Computed values

crystal & system & method & remark & result \\
\hline
reaction of the F⁻ anion with GeH(SiH$_3$)$_2$–OH (model compound for SiGe) that cleaves the Ge–O linkage in water & 3 additional explicit H₂O, etchant at 1 mol L⁻¹, associative reaction path & ωB97M-V/SMD//B3LYP-D4 & this method missed its lab check; in ωB97M-V/SMD it lies below a neighboring minimum, so is no barrier from that side & Gibbs energy of the second transition state relative to the separated reactants (Ge-O breaks and 2 H transfers, 25 °C) 83.2 kJ/mol \\
aqueous cleavage of the Si-C bond of SiF3-C≡CH (a cluster model of a low-k film, as made or after a plasma) by water & extra explicit H2O: 3, medium: pure water, mechanism: associative & LC-ωPBE-D3(BJ)/SMD//B3LYP-D4 & this method missed its lab check; in ωB97M-V/SMD it lies below a neighboring minimum, so is no barrier from that side & Gibbs energy of the second transition state relative to the separated reactants (H transfer, 25 °C) -3.0 kJ/mol \\
acid hydrolysis of the Si–Ge bond in the SiGe cluster model SiH$_2$(OH)-GeH$_3$ by aqueous H$_3$O⁺ & with 3 extra water molecules treated explicitly, 1 mol L⁻¹ etchant, direct pathway involving no adduct & DLPNO-CCSD(T)/CBS//B3LYP-D4 plus ωB97M-V/SMD solvation & this method missed its lab check; in ωB97M-V/SMD it lies below a neighboring minimum, so is no barrier from that side; probably too high, as the hydronium must stay beside the bond & Gibbs energy of the second transition state relative to the separated reactants (2 H transfers, 25 °C) 118.7 kJ/mol \\
the aqueous oxidation of the Ge-Si bond of GeH3-SiH3 (a cluster model of SiGe) by H2O2 with F⁻ & 3 further explicit waters, etchant at 1 mol/L, its parts already together, multistep oxidation & r²SCAN-D4/SMD//B3LYP-D4 & this method missed its lab check; no saddle was found, so a constrained structure stands in for it & Gibbs energy of the second transition state relative to the separated reactants (Ge-Si breaks, 25 °C) 65.3 kJ/mol \\
Si-N bond breaking by HF(aq) in SiCN modeled as a SiF$_3$-N(CH$_3$)$_2$ cluster & 3 additional explicit H₂O, etchant at 1 mol L⁻¹, associative reaction path & ωB97M-V/SMD//B3LYP-D4 & this method missed its lab check; in ωB97M-V/SMD it lies below a neighboring minimum, so is no barrier from that side & Gibbs energy of the second transition state relative to the separated reactants (2 H transfers, 25 °C) 9.3 kJ/mol \\
wet chemical oxidation of the In-P bond in InP (cluster model In(OH)$_2$(H$_2$O)-PH$_2$) by HO$_2$⁻ in water & 3 extra explicit H2O, [etchant] = 1 M, multistep oxidation pathway & LC-ωPBE-D3(BJ)/SMD//B3LYP-D4 & this method missed its lab check; in ωB97M-V/SMD it lies below a neighboring minimum, so is no barrier from that side; includes the metal's uptake of water; the metal may hold too few waters & Gibbs energy of the second transition state relative to the separated reactants (In-O forms, 25 °C) -355.8 kJ/mol \\
Si-O bond breaking by H$_3$PO$_4$(aq) in SiO$_2$ modeled as a SiF$_3$-OSi(OH)$_3$ cluster & no additional explicit waters, 1 M etchant, associative pathway & ωB97M-V/SMD//B3LYP-D4 & this method missed its lab check; in ωB97M-V/SMD it lies below a neighboring minimum, so is no barrier from that side & Gibbs energy of the second transition state relative to the separated reactants (H transfer, 25 °C) 44.0 kJ/mol \\
the aqueous cleavage of the Si-O bond of Si(CH3)2-O in the ring Si(CH3)2O(SiH2O)3 (a cluster model of a low-k organosilicate) by acid hydrolysis with H3O⁺ & 3 further explicit waters, etchant at 1 mol/L, associative path & ωB97M-V/SMD//B3LYP-D4 & this method missed its lab check; in ωB97M-V/SMD it lies below a neighboring minimum, so is no barrier from that side; probably too high, as the hydronium must stay beside the bond & Gibbs energy of the second transition state relative to the separated reactants (Si-O breaks and H transfer, 25 °C) 98.6 kJ/mol \\